DFT results

Bi3 O11 Rh3 (space group #201), species: H2 / r2SCAN meta-GGA / energy liberated on incorporation of H2: 2.67 eV per molecule / first-step H2 uptake by mass: 0.09 %